First-principles data

When the Ti_Mo–S_Mo defect pair in Mo [Im-3m, no. 229] (108-site supercell, pair separation 4.30 Å, lattice-site separation 4.46 Å, 2 common host neighbors) is calculated with r2SCAN meta-GGA, the shortest sulfur-molybdenum distance is 2.59 Å and the displacement of S from the ideal lattice site is 0.22 Å.